Calculated properties

Calculations on a film of hexagonal C(0001) on SiC(110) [F-43m] with r²SCAN+rVV10 (remark: this method failed a lab check: work of separation) yield a separation work of 0.37 J m⁻².
Calculations on Ru on 6H-SiC(000-1) with r2SCAN meta-GGA yield an areal energy density of the interface of 1.30 J m⁻².
With r²SCAN+rVV10, we obtain for a film of HfH2(101) on tetragonal BaTiO3(100) a minimum atom–atom distance between film and substrate of 2.01 Å and an interface dipole of -0.44 eV.
Calculations on a film of Pb(111) on RbLuO2(0001) with r²SCAN+rVV10 yield a minimum atom–atom distance between film and substrate of 4.09 Å and an interface dipole of 2.45 eV.